DFT results

DFT (PBE) predicts that Hf1 Nb2 O10 Zr2 [R-3m, #166] (+2% biaxial strain in the (0001) plane) has a strain energy of 5.881 meV atom⁻¹ and an average in-plane stress (tensile positive) of 4.529 GPa. MACE-MPA-0 (machine-learned potential) predicts that ordered Sn0.5Si0.5C [P3m1, #156] (+1.2% biaxial strain in the (0001) plane) has a strain energy of 3.977 meV atom⁻¹ and an average in-plane stress (tensile positive) of 3.886 GPa.